DFT results

Within r2SCAN meta-GGA, Au2Ag3La2 (C2/m) is found to have an atomic volume of 23.3 Å3/atom.
Pu2NiKS4 (Cmcm) was studied in r2SCAN meta-GGA, where its Ni 3d partial density of states at the Fermi level per eV per Ni atom equals 1.14, its Pu 6d partial density of states at the Fermi level per eV per Pu atom equals 0.098, its Pu 5f partial density of states at the Fermi level per eV per Pu atom equals 0.52 and its S 3p partial density of states at the Fermi level per eV per S atom equals 0.065.
Within r2SCAN meta-GGA, NbZr2Ge2 (P4/mbm) is found to have a formation energy per atom of -0.83 eV per atom.
Rh9W2Mg (P4/mmm) was studied in r2SCAN meta-GGA, where its reflectance at 450 nm equals 71 %, its reflectance at 550 nm equals 66 %, its reflectance at 633 nm equals 64 % and its reflectance at 650 nm equals 65 %.
Within r2SCAN meta-GGA, Cr8MnZn3Se16 (R3m) is found to have a magnetic moment of 1.04 μB/atom.
Y6Ge3SeS2 (C2/m) was studied in r2SCAN meta-GGA, where its lightness in the CIE L*a*b* color space equals 65, its a* coordinate in CIELAB color space equals 2, its colour coordinate b* equals 1 and its chroma in the CIE L*a*b* colour space equals 2.
pentaniobium trisilicide (I4/mcm) was studied in r2SCAN meta-GGA, where its ρλ along the worst axis equals 18.8 ×10⁻¹⁶ Ω m².
InAuSe2 (P-1) was studied in r2SCAN+rVV10 shifted to the HSE06 gap, where its calculated energy difference ΔE (absorption onset minus band gap) equals 0.17 eV, its direct absorption onset at α = 10 μm⁻¹ equals 2.49 eV, its direct contribution to the absorption coefficient at 589 nm equals 3.4 per μm and its ideal solar cell efficiency η (thickness L = 0.5 μm, direct absorption) equals 24.1 %.